Formula; Symmetry; Case; Functional; Remark; Minimum Ti–neighbor distance d_min [Å]
HfTiO4; Pc; -; LDA; -; 1.828
Sr2HfTiO6; Amm2; starting from the monoclinic Cm structure; r²SCAN; doubtful; 1.856
ZrTiN2; P2/m; -; PBE; -; 2.139
tetragonal BaTiO3; P4mm; -; PBEsol; doubtful; 1.837
TiO2(B); C2/m; -; LDA; -; 1.754